Computed values

Task: estimate the PET-OMat-S+D3(BJ) (machine-learned potential) result for Mg2SnSiN4 [I-4].
Answer: elastic constant C44 120.8 GPa

Q: What does r2SCAN give for Ba₃O₉Ti₂Zr [Pmm2] (-1% uniaxial deformation along [001])?
A: The theoretical band gap is 2.57 eV.

Q: What does MACE-MPA-0 (machine-learned potential) give for LaGd3O6 [P3m1]?
A: The elastic constant C44 is 58.07 GPa.

Q: What does BLYP give for PdTe2 [P-3m1] (at 6 GPa) (remark: doubtful)?
A: The mean Fermi velocity is 6.149 10⁵ m/s.

Q: What does PBE give for BiCdPRu [R3m]?
A: The density of states within about 0.2 eV of the Fermi level is 0.591 states/eV per atom and the mean Fermi velocity is 4.706 10⁵ m/s.

Task: estimate the LDA result for barium hydride iodide [P4/nmm] ([100]–[001] shear strain: +3.38%).
Answer: mean distance to the nearest neighbour 2.878 Å, shortest distance from H to its first shell of neighbours 2.630 Å and longest distance from H to its first shell of neighbours 2.660 Å

Q: What does LDA give for PbSiPAs [R3m] (remark: doubtful)?
A: The hole mass (harmonic mean over directions) is 0.384 m_e.

Q: What does MACE-MPA-0 (machine-learned potential) give for Al₃N₇Sc₃Y [I4mm] (remark: without LO-TO splitting)?
A: The highest zone-center phonon frequency is 786 cm⁻¹.